DFT results

KPtO₆I in P312 by HSE06 → unit-cell parameter a 5.160 Å, lattice parameter c 6.071 Å
In₅AlAs₆ in R3, neutral vacancy on the arsenic sublattice (V_As) (site 4 of 4), 48 atoms/cell by r²SCAN → avg. 1NN radial relaxation around the defect (+ outward, − inward) -0.125 Å, largest displacement magnitude among host-lattice atoms 0.718 Å
NaYP₂S₆ in P1̄, neutral vacancy on the yttrium sublattice (V_Y), 40 atoms/cell by GGA-PBEsol (remark: doubtful) → net spin magnetisation per cell 0.434 μ_B, largest on-site spin moment 0.071 μ_B
CaNiO3 in R-3c, (11-20) surface, 8.0 Å film by HSE06 (remark: doubtful) → theoretical E_g 0.90 eV
CaRu4Sn6 in I-42m by HSE06 (remark: doubtful: it includes the strain energy of another functional's geometry) → formation energy -0.34 eV atom⁻¹
TaMoSi₂C₄ in P3m1, tungsten substituting for molybdenum (W_Mo), 1 out of 4 by MACE-MPA-0 (machine-learned potential) → substitution energy E_sub 0.03 eV
(100) BaMg₂Sn₂ surface in P4/nmm, d_slab = 7.3 Å by r²SCAN → work function Φ 3.55 eV
YCuF6 in R-3, Zn substituting for Cu, 1 in 4 by LDA+U (remark: doubtful: the moment doesn't fit the electron count, so bands are partly filled on this k-mesh) → theoretical widest DOS gap near the Fermi level E_F 5.311 eV, theoretical occupied-unoccupied gap 0.000 eV
MgIn₂CuAl₃Ge₂ in Amm2 by PET-OMat-S (machine-learned potential) → bulk modulus B_0 56 GPa
(112̄0) Pt₂SnBi surface in P6̄m2, d_slab = 8.5 Å by r2SCAN+SOC → E_surf 0.83 J m⁻²
(100) ordered Ga₀.₄Al₀.₆P surface in C2, d_slab = 8.6 Å by HSE03 → E_vac − E_VBM 5.53 eV
Ge3Sn2SiN8 in Pm by r²SCAN → unit-cell parameter a 8.160 Å, lattice constant b 3.163 Å, lattice parameter c 8.190 Å
Si₄GeCSn₂ in Pm by PET-OMat-S (machine-learned potential) → speed of sound (shear waves, polycrystal) 2.871 km/s, Debye temperature from elastic wave velocities 343.9 K
CaMgGa₂ in Fm3̄m, indium substituting for magnesium (In_Mg), 1 out of 8 by HSE06 → theoretical occupied-unoccupied gap 0.000 eV
platinum triiodide (PtI₃) in P321 by MACE-MPA-0 (machine-learned potential) → formation energy -0.20 eV atom⁻¹; vs measured: PtI3 (phase not stated): formation enthalpy -36.4 kJ/mol (298 K)
FeWO₄Cl in P4/nmm, neutral vacancy on the tungsten sublattice (V_W), 28-atom supercell, elemental reference states by r2SCAN+rVV10 (remark: not the ground state) → ΔE_f 14.81 eV
CaHBr₂ in P1̄, chlorine substituting for bromine (Cl_Br) (site 2 of 2), 1 out of 16 by r²SCAN → substitution energy E_sub -0.43 eV
Ca₂SnTe₃ in Immm by HSE06 → theoretical E_g 1.57 eV
Ti₂FeCoSb₂ in R3m, neutral antimony on the cobalt site (Sb_Co), 24 atoms/cell by PBEsol+DMFT → largest lasting magnetic moment of any d shell in the paramagnetic regime 0.142 μ_B, largest unscreened (instantaneous) d-shell local moment 1.683 μ_B
Zn₇Al in Fm3̄m, silicon substituting for aluminum (Si_Al), 1 out of 4 by r²SCAN (remark: doubtful) → substitution energy E_sub 0.77 eV
(010) Mn₂Ta₂O₇ surface in C2/m, d_slab = 8.9 Å by HSE06 (remark: not the ground state) → theoretical E_g 4.08 eV
FeNiZn₂ in P4mm, neutral iron on the zinc site (Fe_Zn) (next to 4 Ni and 8 Zn), 32-atom supercell, elemental reference states by r²SCAN (remark: doubtful) → ΔE_f 0.43 eV
(112̄0) RbScTe₂ surface in P6₃/mmc, d_slab = 8.5 Å by GGA-PBEsol → E_surf 0.37 J m⁻²
(100) BaCuCrAs₂ surface in I4̄m2, d_slab = 4.1 Å by WC (remark: doubtful: it includes the strain energy of another functional's geometry) → E_surf 0.92 J m⁻²
MgZrNb₂O₈ in C2, neutral magnesium on the niobium site (Mg_Nb) (site 1 of 2), 24 atoms/cell by DD-r2SCANH (remark: doubtful) → theoretical widest DOS gap near the Fermi level E_F 2.173 eV
TaAu₅ in P4/mmm, neutral vacancy on the tantalum sublattice (V_Ta), Au-rich case, periodic cell with 24 atoms by PET-OMat-S (machine-learned potential) → ΔE_f 0.96 eV
(110) La₄AgIn surface in P4/mmm, d_slab = 5.5 Å by HSE06 (remark: doubtful: it includes the strain energy of another functional's geometry) → E_surf 0.66 J m⁻²
Ir₄PtCu in Amm2 by PET-OMat-S (machine-learned potential) → average volume per atom 14.4 Å³/atom
(010) Pb₄SnS₅ surface in C2/m, d_slab = 4.1 Å by HSE06 → electron affinity χ 2.90 eV
RbMgCrBr₆, (112̄0)-oriented film, ca. 10 Å thick by r²SCAN → largest on-site spin moment 3.006 μ_B
CoPdO₃ in R3̄, neutral vacancy on the oxygen sublattice (V_O), 40 atoms/cell by r²SCAN → average DOS within approximately ±0.4 eV of the Fermi level 0.611 states/eV per atom
Co4Ni2Al9 in R3 by BEEF-vdW → formation energy -0.48 eV atom⁻¹